Calculated properties

TiSi2 in Fddd, sulfur interstitial, S on the Si site with the host atom pushed off it, p(H2S) = p(H2) = 1 bar, assuming no compound formation / r2SCAN+rVV10 on rescaled r2SCAN geometries (remark: not checked against measurements) / log₁₀ solubility of S (S/host atomic ratio) at 100 °C -33.1 / log₁₀ solubility of S (S/host atomic ratio) at 400 °C -19.4 / log₁₀ solubility of S (S/host atomic ratio) at 800 °C -13.0